DFT results

* ordered Hf0.5Ti0.5GeSi [F222, No. 22], (110)-oriented surface, 4.3 Å thick layer: PBEsol WF 4.48 eV
* NiPdSi2 [Pmc2_1, No. 26], (010)-oriented surface, 17.8 Å thick layer: PBEsol WF 4.25 eV